Calculated properties

With DFT (PBEsol), we obtain for Au1 Cs1 F6 Zr1 (space group C2) a V/N of 22 Å³ per atom.